First-principles data

At the BLYP level, a (11-20) film of Mg2YAs2 (about 11 Å thick (on the ordered crystal's own axes), with Al for the outermost Mg) shows a workfunction of 3.54 eV.

At the r²SCAN level, a (010) slab of NbVC (niobium vanadium carbide) in C2/m, #12 (7.5 Å film) shows a workfunction of 3.40 eV.